{"formula": "ScRhPdGa", "sg": "I-4m2", "xc": "r²SCAN", "Re εr at 633 nm wavelength": 0.58, "imaginary part of the dielectric function at 633 nm": 18}
{"formula": "cubic AgBaMgSr", "sg": "No. 216", "xc": "r²SCAN", "Re εr at 633 nm wavelength": 2.4, "imaginary part of the dielectric function at 633 nm": 6.8}